With HSE06 hybrid DFT, we obtain for monoclinic Ag3 As1 Cl2 F6 in No. 12 a calculated electronic band gap of 3.29 eV.
With HSE06 hybrid DFT, we obtain for SrGaN in P4/nmm a calculated electronic band gap of 0.00 eV.
With HSE06 hybrid DFT, we obtain for monoclinic Fe3 Li4 O12 Te1 in No. 3 a calculated electronic band gap of 1.62 eV.
With r2SCAN meta-GGA, we obtain for cubic Ni2 Sn1 Zn1 in No. 225 a calculated electronic band gap of 0.00 eV.
With HSE06 hybrid DFT, we obtain for triclinic N4 Sr4 Ti1 in No. 2 a calculated electronic band gap of 1.94 eV.
With HSE06 hybrid DFT, we obtain for Pb2Mn2O5 in Pnma a calculated electronic band gap of 1.74 eV.
With HSE06 hybrid DFT, we obtain for ScInCl6 in C2 a calculated electronic band gap of 4.83 eV.
Calculations on monoclinic CH4S in No. 15 with HSE06 hybrid DFT yield a calculated electronic band gap of 0.00 eV.